Computed values

formula	space group	system	theory	binding energy (BE) of one additional H atom [eV]	relaxation volume Ω_rel of an interstitial hydrogen atom [Å3]	change in total magnetic moment of the cell on adding one H atom [μ_B]
Nb3B2	P4/mbm	interstitial H	r²SCAN	-0.04	2.6	0.00